Simulation summary

Ag2CuSbTe4 [I-42m, tetragonal] by r2SCAN+rVV10 => formation energy from the elements -0.01 eV/atom
Ca3CuZn [C2/m] by r²SCAN => formation energy from the elements -0.10 eV/atom
Ti2WGe2 [P4/mbm] by r²SCAN => formation energy from the elements -0.51 eV/atom
AgCu2TeS [P2_1/m, monoclinic] by r²SCAN => formation energy from the elements -0.12 eV/atom
Ac4Si2Cl3 [P-3m1, trigonal] by r2SCAN+rVV10 => formation energy from the elements -1.66 eV/atom
RuSi [C2/m] by r²SCAN => formation energy from the elements -0.56 eV/atom; vs experiment: RuSi (phase not stated): formation enthalpy -15.9 kcal/mol (298 K)
Sr2Pd6As5 [I4/mmm, tetragonal] by r²SCAN => formation energy from the elements -0.71 eV/atom
Zr10Ga3Sb3 [P-62m, hexagonal] by r²SCAN => formation energy from the elements -0.73 eV/atom
RbNa4Ag3F12 [Im-3, cubic] by r²SCAN => formation energy from the elements -2.17 eV/atom
Li4AgCu3F12 [Im-3, cubic] by r2SCAN+U => formation energy from the elements -2.28 eV/atom
Pd6As2Se [C2/m, monoclinic] by r²SCAN => formation energy from the elements -0.29 eV/atom
Rb4Pa3US12 [Im-3m, cubic] by r2SCAN+rVV10 => formation energy from the elements -1.76 eV/atom
SrOs2O8 [C2/m, monoclinic] by r2SCAN+rVV10 => formation energy from the elements -1.44 eV/atom
KBaLaF6 [P-6, hexagonal] by r²SCAN => formation energy from the elements -4.08 eV/atom
RaCu3O4 [Cmmm, orthorhombic] by r2SCAN+U => formation energy from the elements -1.31 eV/atom
RaSrP6 [Cm, monoclinic] by r²SCAN => formation energy from the elements -0.72 eV/atom
thulium dihydride [Fm-3m, cubic] by r²SCAN => formation energy from the elements -0.81 eV/atom; vs experiment: formation enthalpy -224 kJ/mol
Li2PbIrCl8 [P2/m] by r²SCAN => formation energy from the elements -1.23 eV/atom
PbZnBr4 [I4_1/amd, tetragonal] by r2SCAN+rVV10 => formation energy from the elements -0.97 eV/atom
Ra2NpS6 [P4_2/nmc, tetragonal] by r2SCAN+rVV10 => formation energy from the elements -1.74 eV/atom
Y6CP2Se3 [C2/m, monoclinic] by r²SCAN => formation energy from the elements -1.83 eV/atom
Ta2VTe6 [C2/m] by r2SCAN+rVV10 => formation energy from the elements -0.43 eV/atom
Y2NiIrZn [Imm2, orthorhombic] by r²SCAN => formation energy from the elements -0.65 eV/atom
NaUSn2S6 [R3, rhombohedral] by r2SCAN+rVV10 => formation energy from the elements -0.94 eV/atom
Pb5Bi2S8 [P-3m1] by r2SCAN+rVV10 => formation energy from the elements -0.58 eV/atom
K3VTe4 [I-43m] by r2SCAN+rVV10 => formation energy from the elements -0.87 eV/atom
SrCeBr6 [C2/c, monoclinic] by r2SCAN+rVV10 => formation energy from the elements -1.96 eV/atom
Na2ThUSe4 [P2/m, monoclinic] by r2SCAN+rVV10 => formation energy from the elements -1.63 eV/atom
Mg5In4 [I4/mmm] by r²SCAN => formation energy from the elements -0.10 eV/atom
Y2PtZn [P2_1/m, monoclinic] by r²SCAN => formation energy from the elements -0.88 eV/atom
CoRh9Pt2 [P4/mmm, tetragonal] by r²SCAN => formation energy from the elements -0.01 eV/atom
CaThBr6 [Pmma, orthorhombic] by r2SCAN+rVV10 => formation energy from the elements -2.06 eV/atom